Calculated properties

NaCl-type AsY / PET-OMat-S (machine-learned potential) / G_VRH: 48.53 GPa / aggregate Young's modulus Y (VRH): 119.4 GPa / elastic stiffness coefficient c11: 173.6 GPa / elastic stiffness coefficient c12: 23.72 GPa / elastic stiffness coefficient c44: 36.02 GPa
NbO4Zr (space group P-4m2, No. 115), +2.4% biaxial strain in the (001) plane / GGA-PBEsol / V/N: 11.1 Å³/atom
Mg3SSeTe (space group P3m1), -0.5% uniaxial strain along [11-20] / GGA-PBE / theoretical Eg (direct): 1.395 eV
Al2Co (space group Cmmm, No. 65) / r²SCAN / density of states within about 0.2 eV of the Fermi energy: 0.393 states/eV per atom
BiSbV3 (space group R-3m, No. 166) / GGA-PBE / formation enthalpy: -0.01 eV per atom
MoZn3 (space group Pm-3m, No. 221) / PET-OMat-S (machine-learned potential) / formation enthalpy: -0.03 eV per atom
Pd2GeIn (space group C222), at 7.5 GPa / r²SCAN / a-axis lattice constant: 2.934 Å / b lattice parameter: 8.538 Å / lattice parameter c: 5.238 Å / crystallographic density Dx: 10.13 g/cm3 / average nearest-neighbor distance ⟨dNN⟩: 2.590 Å / shortest center-to-vertex distance in the Pd coordination polyhedron: 2.569 Å
N5NbTi4 (space group I4/m, No. 87) / GGA-PBE / formation enthalpy: -1.60 eV per atom
Cl4CuSb (space group C2/m, No. 12) / B3PW91 / theoretical energy band gap: 1.90 eV
AlO3Y (space group R-3c, No. 167) / GGA-PBE / theoretical energy band gap: 5.13 eV
AlSn3V12 (space group Pmmm, No. 47) / r²SCAN / a-axis lattice constant: 4.914 Å / b lattice parameter: 4.934 Å / lattice parameter c: 9.724 Å / crystallographic density Dx: 7.004 g/cm3 / average nearest-neighbor distance ⟨dNN⟩: 2.477 Å / shortest center-to-vertex distance in the V coordination polyhedron: 2.259 Å
CdTe4Zn3 (space group R3m, No. 160) / GGA-PBE / hole conductivity effective mass (directional harmonic mean): 0.188 m_e
Al3Zn (space group Pm-3m, No. 221) / GGA-PBE / V/N: 16.2 Å³/atom
chalcopyrite CuGaSe2, +2.4% biaxial strain in the (001) plane, other dimensions held / r²SCAN / mean in-plane stress (negative in compression): 3.264 GPa
NiAs-type BiPt, at 1.5 GPa / GGA-PBEsol / density of states within about 0.2 eV of the Fermi energy: 0.457 states/eV per atom / ⟨vF⟩: 9.031 10⁵ m/s
Al2As4Ga3P (space group R3m, No. 160), -2% uniaxial strain along [0001] / GFN1-xTB (tight binding) / elastic strain energy: 2.855 meV atom⁻¹ / tension-positive uniaxial stress: -2.009 GPa
O4SiSn (space group Cc, No. 9) / GGA-PBE / lowest Γ-point phonon frequency excluding acoustic modes (imaginary reported as negative): 79.10 cm⁻¹ / average high-frequency dielectric constant: 2.384 / directionally averaged long-wavelength refractive index: 1.544
RuCoSi4 (space group P4/mmm), at 4 GPa / GGA-PBE / V/N: 13.6 Å³/atom
As4In5Sb (space group Cm, No. 8) / GGA-PBE / crystallographic density Dx: 5.349 g/cm3 / average nearest-neighbor distance ⟨dNN⟩: 2.696 Å / a-axis lattice constant: 14.72 Å / b lattice parameter: 4.442 Å / lattice parameter c: 10.87 Å / cell angle beta (conventional cell): 119.5 °
CuNa3O3 (space group P42/mnm, No. 136), -0.75% biaxial strain in the (110) plane / SevenNet-0 (machine-learned potential) / elastic strain energy: 0.560 meV atom⁻¹ / mean in-plane stress (negative in compression): -0.888 GPa
CSi (space group Imm2, No. 44), on the lattice of GeC / rev-vdW-DF2 (remark: doubtful) / density of states within about 0.2 eV of the Fermi energy: 0.186 states/eV per atom
CrS2Zr (space group Pmm2, No. 25) / MACE-MPA-0 (machine-learned potential) (remark: not the ground state) / lowest Γ-point phonon frequency excluding acoustic modes (imaginary reported as negative): 61.02 cm⁻¹
BiLiPb (space group F-43m, No. 216) / r²SCAN / lowest Γ-point phonon frequency excluding acoustic modes (imaginary reported as negative): 85.34 cm⁻¹
B3PSb2 (space group P3m1, No. 156) / GGA-PBEsol / crystallographic density Dx: 5.417 g/cm3 / average nearest-neighbor distance ⟨dNN⟩: 2.098 Å / a-axis lattice constant: 3.538 Å / lattice parameter c: 8.682 Å / mean distance d_avg of the 4 nearest atoms from the B site: 2.169 Å